Computed values

According to optB88-vdW//rev-vdW-DF2, Si2Cl6 on Si-terminated CoSi2(111) with a preadsorbed PF3 density of 1.8 × 10¹⁴ cm⁻² (surface cell area 1.12 nm²) (remark: the same calculation in rev-vdW-DF2 missed its lab check on clean surfaces) has a ΔE_ads (negative for stable adsorption) of -0.83 eV and an adsorption energy difference from the bare surface (positive if weaker) of -0.18 eV.
According to rev-vdW-DF2, Mo(PhEt)2 adsorbed on Mo(321) precovered with 7.8 H per nm² (1.67 nm² cell, PhEt: ethylbenzene) (remark: this method missed its lab check on clean surfaces; an adsorbate's ring lies on the surface, and has nearly left its metal) has a ΔE_ads (negative for stable adsorption) of -4.99 eV and an adsorption energy difference from the bare surface (positive if weaker) of 0.76 eV.